We ran r²SCAN+rVV10 on the reaction Si(nPr)Cl3 → Si(nPr)Cl2* + Cl* (Si(nPr)Cl3 = trichloro(propyl)silane) on bare (100) face of TiN (1.16 nm² cell) (remark: this method missed its lab check on barriers) and found that its activation barrier relative to the adsorbed state is 0.16 eV and its transition-state energy relative to the separated reactants is -1.75 eV.
We ran HSE06-D3(BJ)//r²SCAN+rVV10 on the etch step (*N)3Si(NH2) + HF(g) + H2O(g) → (*N)3SiF + H2O(g) + NH3(g) (HF replacing NH2, with H2O as the proton's relay) on a-Si3N4 with 4.3 NH2/nm² and 4.3 NH/nm² (at the Si that starts bonded to N at 1.72, N at 1.75, N at 1.77 and N at 1.77 Å, whose 1.72 Å bond breaks, 1.16 nm² cell) (remark: r2SCAN+rVV10 missed its lab check on barriers; a barrierless path may exist; a higher saddle may lie on the way; its edge-sharing tetrahedra may be unusually reactive; one patch of a glass that a learned potential made; one site of one small amorphous model; the saddle covers only a later part of the step; the surface is metastable, as it has a lower form) and found that its Ea (from the adsorbed state) is 1.07 eV, its transition-state energy relative to the separated reactants is -0.53 eV and its overall barrier height (greatest energy of any state above any preceding one, desorption steps included) is 1.07 eV.
We ran optB88-vdW//r²SCAN+rVV10 on the reaction SiMe2(NMe2)2 → SiMe2(NMe2)* + NMe2* (SiMe2(NMe2)2 = bis(dimethylamino)dimethylsilane) on amorphous HfO2 with 6.7 OH per nm² (1.19 nm² cell) (remark: r2SCAN+rVV10 missed its lab check on barriers; one patch of a glass that a learned potential made) and found that its activation barrier relative to the adsorbed state is 1.36 eV and its transition-state energy relative to the separated reactants is 0.09 eV.
We ran RPBE//r²SCAN+rVV10 on the reaction F* + H* → HF(g) (recombinative desorption) at the two atoms of one dimer (Si-F and Ge-H) on otherwise H-covered Si(001)-2×1 (2.36 nm² cell) (remark: r2SCAN+rVV10 missed its lab check on barriers) and found that its reaction barrier is 2.34 eV, its Ea,rev (from adsorbed products) is 0.11 eV and its overall kinetic barrier (largest E_later − E_earlier over all pairs of states, counting desorption) is 2.34 eV.
We ran r²SCAN+rVV10 on the reaction SiH2* → SiH* + H* (decomposition of an adsorbed fragment; the group's H moves to a surface Ge atom that is two bonds from its site) bridging the two atoms of one dimer (Ge and Ge) on otherwise clean germanium (001)-(2×1) surface (2.56 nm² cell) (remark: this method missed its lab check on barriers) and found that its ΔE‡ is 1.35 eV and its activation energy for the back reaction is 1.04 eV.
When the reaction MoF6 → MoF4* + F* + F* (in which further bonds part too) on clean (110) facet of W (1.13 nm² cell) is calculated with rev-vdW-DF2//r²SCAN+rVV10 (remark: r2SCAN+rVV10 missed its lab check on barriers; a higher saddle may lie on the way; a structure isn't fully relaxed; its electronic state is in doubt; other bonds change too; the saddle may be that of another motion), the activation barrier relative to the adsorbed state is -0.02 eV and the transition-state energy relative to the separated reactants is -2.61 eV.
When the ligand transfer F* + AlCl(CH3)2 → Cl* + AlF(CH3)2, which hands Cl to a top Zn atom (originally bonded to 5 F) on ZnF2(110) (1.65 nm² cell) is calculated with ωB97M-V//r²SCAN+rVV10 (remark: r2SCAN+rVV10 missed its lab check on barriers; a higher saddle may lie on the way; a lower path may exist), the Ea from the adsorbed state is 0.35 eV, the transition-state energy relative to the separated reactants is -1.75 eV and the Ea,rev (from the adsorbed products) is 0.04 eV.
When the reaction [C4H10O3P]* + Mo(PhEt)2 → [C4H10O3P]Mo(PhEt)* + PhEt (Mo(PhEt)2 = bis(ethylbenzene)molybdenum) at a full inhibitor layer of butylphosphonic acid (bound by BuPO3H2 + OH* → PC4H10O3* + H2O; 5.4 per nm²) on amorphous Al2O3 film surface with an areal OH density of 7.2/nm² (1.11 nm² cell) is calculated with r²SCAN+rVV10 (remark: not checked against measurements; crowded by its periodic images; from a constrained structure, not a true saddle; one patch of a glass that a learned potential made; the constraint may raise the top; the reference layer relaxed to a lower form; the slab has a lower form), the activation barrier relative to the adsorbed state is 3.94 eV.
When the etch step (*Si)SiH3 → *SiH + SiH2(g) (SiH2 leaving; once the site has reacted with 2 H2) on dimerized Si(100)-(2×1) with one terminal Si-H bond per dimer atom (1.18 nm² cell) is calculated with HSE06-D3(BJ)//r²SCAN+rVV10 with a ωB97M-V cluster correction (remark: r2SCAN+rVV10 missed its lab check on barriers; a lower path may exist; the products lie above the transition state; the saddle covers only part of the step), the E_act is 1.75 eV and the overall barrier height (greatest energy of any state above any preceding one, desorption steps included) is 2.57 eV.
When the reaction O-H* + SiMe3(NMe2) → O-SiMe3* + HNMe2 (first ligand exchange) on α-cristobalite SiO2(101) with 2.4 OSiMe3 and 2.4 OH per nm² (1.63 nm² cell) is calculated with rev-vdW-DF2//r²SCAN+rVV10 (remark: r2SCAN+rVV10 missed its lab check on barriers), the Ea from the adsorbed state is 0.57 eV, the transition-state energy relative to the separated reactants is 0.14 eV, the activation energy of the reverse reaction starting from the adsorbed products is 1.08 eV and the overall kinetic barrier for reaction and desorption (largest cumulative climb between any state and a later one) is 0.57 eV.
We ran r²SCAN+rVV10 on the reaction AsH3(g) → AsH2* + H* (dissociative adsorption) at the two atoms of one dimer (bare Si and bare Si) on clean Si(001)-2×1 having a lone tin atom in the subsurface position just under the site (2.36 nm² cell) (remark: this method missed its lab check on barriers; the adsorbed state is at another site) and found that its Ea from the adsorbed state is 0.61 eV.
When the reaction Hf(NEtMe)4 → C12H31HfN4* + H* (by C-H scission, with further changes of bonds; Hf(NEtMe)4 = tetrakis(ethylmethylamido)hafnium) on clean (001) surface of C54-TiSi2 (1.57 nm² cell) is calculated with r²SCAN+rVV10 (remark: this method missed its lab check on barriers; includes a rearrangement of the surface; other bonds change too; the slab has a lower form), the activation barrier relative to the adsorbed state is 1.17 eV.
We ran HSE06-D3(BJ)//r²SCAN+rVV10 on the reaction Mo(CO)6 → Mo(CO)5* + CO on amorphous TiO2 film surface with an areal OH density of 4.1/nm² (1.46 nm² cell) (remark: r2SCAN+rVV10 missed its lab check on barriers; one patch of a glass that a learned potential made) and found that its activation barrier relative to the adsorbed state is 1.38 eV and its transition-state energy relative to the separated reactants is 0.46 eV.
We ran rev-vdW-DF2//r²SCAN+rVV10 on the etch step HF(g) → F (on 3 Cu) + H (on 3 Cu) (HF breaking its H-F bond) on (111)-oriented copper with a clean surface (0.88 nm² cell) (remark: not checked against measurements) and found that its Ea from the adsorbed state is 0.88 eV, its transition-state energy relative to the separated reactants is 0.74 eV and its energy barrier for the back reaction is 1.01 eV.
We ran HSE06-D3(BJ)//r²SCAN+rVV10 with a CCSD(T) cluster correction on the reaction H(g) + Cl* → HCl(g) (abstraction by a radical) at a surface Si atom on Cl-covered Si0.75Ge0.25(001)-2×1, strained to the lattice of Si (−1.0%) (2.36 nm² cell) (remark: r2SCAN+rVV10 missed its lab check on barriers; one random arrangement of the alloy) and found that its Ea from the adsorbed state is 0.52 eV, its transition-state energy relative to the separated reactants is 0.51 eV, its activation energy of the reverse reaction starting from the adsorbed products is 1.11 eV and its overall kinetic barrier for reaction and desorption (largest cumulative climb between any state and a later one) is 0.52 eV.
When the reaction O-H* + Hf(OtBu)4 → O-Hf(OtBu)3* + tBuOH (Hf(OtBu)4 = tetrakis(tert-butoxo)hafnium) on amorphous Ta2O5 film surface with an areal OH density of 4.7/nm² (1.27 nm² cell) is calculated with r²SCAN+rVV10 (remark: this method missed its lab check on barriers; a higher saddle may lie on the way; a lower path may exist; crowded by its periodic images; one patch of a glass that a learned potential made; the slab has a lower form), the activation barrier relative to the adsorbed state is 0.19 eV and the transition-state energy relative to the separated reactants is -2.23 eV.